Computed values

We ran PBE0-D3(BJ)//ωB97X-D3(BJ) on the electron-induced loss of a singly charged chlorine cation from gas-phase CoF₂Cl leaving neutral CoF₂ and 2 free electrons (remark: not checked against measurements) and found that its minimum energy thermochemically required for the reaction at 0 K is 15.04 eV.

We ran rev-vdW-DF2 on CH3CH2CHCH2 adsorbed on Mo(110) (remark: this method missed its lab check on binding energies) and found that its Gibbs free energy change on adsorption (harmonic) at 200 °C and 10 Pa is -0.59 eV, its Gibbs free energy change on adsorption (harmonic) at 300 °C and 10 Pa is -0.30 eV and its Gibbs free energy change on adsorption (harmonic) at 400 °C and 10 Pa is -0.02 eV.

When a C vacancy near the SiO₂/4H-SiC interface, with SiO₂ on both polar faces (1.3 Å from the SiO₂/4H-SiC(0001) interface (Si face, interface 1), on the SiC side, site bonded to 4 Si) is calculated with TASK (remark: one site in one model; includes a wider rearrangement of the stack; the same calculation in HSE06 missed its lab check), the (0/-2) charge transition level above the VBM of 4H-SiC is 2.41 eV.

We ran LAK on r2SCAN geometries on an O atom (bonded to 4 In; 2.51 Å from the defect) at an O vacancy holding one H (charge +1; as H on metal; the missing O was bonded to 4 In; nearest metals In at 2.0 Å, In at 2.3 Å, In at 2.4 Å, In at 2.4 Å and In at 3.4 Å) in amorphous indium gallium zinc oxide with an atomic ratio of In:Ga:Zn = 3:1:2 (remark: such values missed their lab check; a learned potential made the glass; the structure isn't a minimum in HSE06; includes a lasting rearrangement of the glass) and found that its NQCC C_Q for ¹⁷O is 2.23 MHz.

We ran ωB97M-V/SMD//B3LYP-D4 on TS3 of the aqueous Si(NH₂)₃-N(SiH₃)₂ + H₂PO₄⁻ reaction (Si–N cleavage, cluster model of SiN_x) (3 further explicit waters, etchant at 1 mol/L, associative path; at this point: Si-N breaks) and found that its Wiberg index of the scissile Si–N bond to the leaving group is 0.18, its IAO-derived charge of the silicon center is 1.76 e and its leaving-nitrogen IAO charge is -1.16 e.

When F-substituted N site in an a-HfO₂ stack with TiN(001) electrodes on both sides and 5.2 more O per square nanometre (electrode termination layer at interface 1, bonded to 1 Hf and 5 Ti atoms, sheet density 8.6×10¹³/cm²) is calculated with LAK (remark: one site in one model; includes another atom's leaving its site; another form of the defect shifts it differently; includes a wider rearrangement of the stack; only its sign was checked against measurements), the change in n-type Schottky barrier height, ΔSBH_n (positive with rising EWF) is -0.43 eV.

When the gas-phase dissociative ionization e⁻ + RhF(OH) → Rh(OH) + F⁺ + 2 e⁻ is calculated with CCSD(T)//ωB97X-D3(BJ) (remark: not checked against measurements), the minimum energy thermochemically required for the reaction at 0 K is 21.76 eV.

We ran LAK on r2SCAN geometries on an O atom (bonded to 4 In; 3.42 Å from the defect) at interstitial H (charge -1; as a hydroxyl; nearest metals In at 2.6 Å, In at 2.7 Å, In at 3.0 Å, In at 3.2 Å and In at 3.2 Å) in a-In₂O₃ (remark: such values missed their lab check; a learned potential made the glass; it may ionize in a larger cell; metals trap two of the electrons, and in HSE06 such forms are almost never as stable as charge +1; includes a lasting rearrangement of the glass) and found that its NQCC C_Q for ¹⁷O is 1.77 MHz.